LAK ΔSCF on r2SCAN geometries run on non-crystalline InGaZnO₄ formed by cooling at 270 kelvin per picosecond, Zn atom (with a share of the trapped electrons; neighbours O at 1.85, 2.08 and 2.13 Å; nearest metal In at 2.53 Å; 4.87 Å from the defect) at interstitial H (charge -1; as a hydroxyl; nearest metals Zn at 2.1 Å, Ga at 2.3 Å, Ga at 2.5 Å, In at 2.9 Å and In at 3.2 Å) (remark: not checked against measurements; a learned potential made the glass; metals trap two of the electrons, and in HSE06 such forms are almost never as stable as charge +1; includes a lasting rearrangement of the glass; without the cell's charged background, about 0.2 eV higher per unit of positive charge) finished: Zn 2p core-level binding energy shift relative to the Zn average in the defect-free film = 0.35 eV